Simulation summary

crystal; space group; system; theory; remark; result
AsO12Sb3Sc4; R3m, #160; -; DFT-LDA; doubtful: it includes the strain energy of another functional's geometry; alloy formation enthalpy from the R3m parent compounds ScAsO3 and ScSbO3 1.988 meV per atom
Ni4PdW; F-43m, #216; neutral Ni antisite on the Pd site (Ni_Pd), 24-atom cell, chemical potentials of the pure elements; GGA-PBEsol; -; ΔEf 0.46 eV